Simulation summary

tin germanide (SnGe) in Fmmm, No. 69, (1 0 0) facet, 11.0 Å thin film
functional: SevenNet-0 (machine-learned potential)
surface energy γ: 0.2 J/m²